1. MoO2F on the (321) surface of molybdenum: optB88-vdW//rev-vdW-DF2 (remark: the same calculation in rev-vdW-DF2 missed its lab check on binding energies) Gibbs adsorption energy within the harmonic approximation at 200 °C and 10 Pa -4.66 eV, Gibbs adsorption energy within the harmonic approximation at 300 °C and 10 Pa -4.36 eV, Gibbs adsorption energy within the harmonic approximation at 400 °C and 10 Pa -4.07 eV
2. H-covered Si(001)-2×1, reaction SiH2(g) + H* → SiH3* (insertion in a surface bond) at a surface Ge atom next to Ge, surface supercell of 2.36 nm²: r2SCAN+rVV10 Si-Ge bond length of the newly formed bond in the product 2.37 Å, Si-H bond length of the newly formed bond in the product 1.49 Å